Computed values

Crystal	System	Functional	Remark	Isotropic part of the P-31 hyperfine tensor on the atom with the most spin, charge state -1 [MHz]
Si DB (3 C back-bonds) with P on the Si site, Al2O3/4H-SiC(0001) near-interface	0.9 Å inside 4H-SiC from interface 1, Al2O3/4H-SiC on the (0001) Si face	DFT-HSE06	one site in one model; this method missed its lab check	487.5